Compound, Symmetry, Theory, ΔHf [eV per atom]
Co6Ga2Se7S2, "F222, no. 22", DFT (r2SCAN), -0.44